| Compound | Space group | Case | Theory | Remark | γ_surf [J m-2] |
|---|---|---|---|---|---|
| PbSi4Ge5 | I-4m2 | (100) slab, 8.1 Å slab | PET-OMat-S (machine-learned potential) | doubtful: the cells may differ in a second way, such as a distortion that only some of them made, so their differences needn't come from the stated change | 0.78 |
| chalcopyrite CuGaSe2 | I-42d | (110) slab, 4.0 Å slab | PBE+U | - | 0.28 |